DFT results

Task: estimate the TASK result for near-interface oxygen vacancy in a-HfO2/a-In2O3 (z = 3.7 Å into a-In2O3 (z = 0 at interface 1), bonding neighbors: 3 In) (remark: one site in one model; the glass itself may hold the carrier; a lower structure may be missing; the same calculation in HSE06 missed its lab check).
Answer: (+2/0) charge transition level above the VBM of amorphous In2O3 1.33 eV